{"formula": "clean α-Al2O3(0001)", "case": "surface O atom (bonded to 2 Al, and to Si of the adsorbate; 0.1 Å above the adsorbate-free surface's top heavy atom; one of 3 alike) beside reacted SiBr4 (split into Br3Si (on Al and O) and Br (on Al)), coverage 0.73 per nm²", "xc": "r2SCAN+rVV10", "remark": "other products may be lower", "min. O-Al bond distance [Å]": 1.81, "maximum bond distance r_max(O–Al) [Å]": 1.94, "oxygen–silicon bond distance to the adsorbate [Å]": 1.76}